First-principles data

Calculations on Ti2Pd9In (P4/mmm, tetragonal) with r²SCAN yield a principal component of the electric field gradient at the titanium site of 0.10 ×10²¹ V/m², a titanium electric field gradient (EFG) asymmetry parameter of 0.00, a Ti quadrupolar coupling magnitude of 0.581 MHz, a highest zero-field quadrupole resonance frequency of the Ti nuclei of 0.124 MHz, a principal component of the electric field gradient at the indium site of 2.03 ×10²¹ V/m² and an indium electric field gradient (EFG) asymmetry parameter of 0.00.

Calculations on Ca16Mg12Ga (Cm, monoclinic) with r²SCAN yield a principal component of the electric field gradient at the gallium site of 2.90 ×10²¹ V/m², a gallium electric field gradient (EFG) asymmetry parameter of 0.35, a Ga quadrupolar coupling magnitude of 12.0 MHz and a highest zero-field quadrupole resonance frequency of the Ga nuclei of 6.12 MHz.

Calculations on NbW6Mo3 (P21/m, monoclinic) with r²SCAN yield a principal component of the electric field gradient at the niobium site of 1.08 ×10²¹ V/m², a niobium electric field gradient (EFG) asymmetry parameter of 0.25, a Nb quadrupolar coupling magnitude of 8.37 MHz and a highest zero-field quadrupole resonance frequency of the Nb nuclei of 1.39 MHz.

Calculations on MgZr6Rh5 (Immm, orthorhombic) with r²SCAN yield a principal component of the electric field gradient at the magnesium site of -0.79 ×10²¹ V/m², a magnesium electric field gradient (EFG) asymmetry parameter of 0.43, a Mg quadrupolar coupling magnitude of 3.80 MHz and a highest zero-field quadrupole resonance frequency of the Mg nuclei of 1.10 MHz.